{"formula": "NaScIn2Cl6", "sg": "R3, no. 146", "xc": "GGA-PBEsol", "remark": "doubtful", "directional harmonic mean hole mass ⟨1/mh*⟩⁻¹ [m_0]": 1.427}
{"formula": "Ra2LuBiO6", "sg": "Fm-3m, no. 225", "xc": "v2-sregTM", "remark": "doubtful", "directional harmonic mean hole mass ⟨1/mh*⟩⁻¹ [m_0]": 1.108}
{"formula": "CaMgPCl", "sg": "R-3m, no. 166", "xc": "r2SCAN+D3(BJ)", "directional harmonic mean hole mass ⟨1/mh*⟩⁻¹ [m_0]": 0.672}
{"formula": "MgZnRb2F6", "sg": "Fm-3m, no. 225", "xc": "LDA", "remark": "doubtful", "directional harmonic mean hole mass ⟨1/mh*⟩⁻¹ [m_0]": 3.514}